Simulation summary

According to DFT-PBEsol, a neutral vacancy on the yttrium sublattice (next to 2 P and 3 S) in monoclinic Y8P3S4 (C2/m) (supercell of 30 atoms) has a DOS within ~0.4 eV of E_F of 0.365 states/eV per atom.
At the DFT-r2SCAN level, a (001)-oriented surface of orthorhombic IrGe4 (Ccce) (thickness t = 8.5 Å) shows a surface energy per unit area of 1.12 J/m2.
According to r2SCAN+SOC, a (010)-oriented surface of orthorhombic VHf3NbC5 (Imm2) (thickness t = 9.0 Å) (remark: doubtful: it includes the strain energy of another functional's geometry) has a surface energy per unit area of 1.57 J/m2.
According to r2SCAN+rVV10, orthorhombic MnFeB3 (Cmcm) (remark: doubtful: it includes the strain energy of another functional's geometry) has a ΔE_f of -0.29 eV per atom.
At the DFT-r2SCAN level, a (11-20)-oriented surface of trigonal TaNb2VN4 (P3m1) (thickness t = 7.2 Å) (remark: doubtful) shows a net magnetization of 0.04 Bohr magnetons per atom.
At the vdW-DF-C09 level, neutral tin on the germanium site in tetragonal ordered Sn0.5Ge0.5Se2 (P-42c) (24-site supercell, all Δμ = 0 relative to the elemental phases) (remark: doubtful: it includes the strain energy of another functional's geometry) shows a ΔE_f of -0.16 eV.
According to rev-vdW-DF2, a (100)-oriented surface of tetragonal HfTaSi (P4/nmm) (thickness t = 9.5 Å) (remark: doubtful: it includes the strain energy of another functional's geometry) has a surface energy per unit area of 2.69 J/m2.
According to DFT-r2SCAN, MoCo3Si5 (I-4m2) has an a-axis length of 3.800 Å and a c-axis lattice parameter of 16.33 Å.
According to DFT-r2SCAN, Ni substituting for Cu in chalcopyrite CuInSe2 (I-42d) (25% Ni) has a net spin magnetization integrated over the cell of 1.042 μ_B and a highest spin magnetic moment among all atomic sites of 0.904 μ_B.
At the rMS-RPBEl level, Ba2AgB2O6 (C2/m) shows a DOS within ~0.4 eV of E_F of 0.112 states/eV per atom.
According to DFT-HSE06, GeO (Imm2) has a conduction-band effective mass of 0.73 m0.
At the DFT (LDA) level, a niobium atom occupying an antimony lattice site (6-fold site) in rhombohedral Sb4Te3 (R-3m) (1-in-28 replacement) shows a highest spin magnetic moment among all atomic sites of 1.070 μ_B.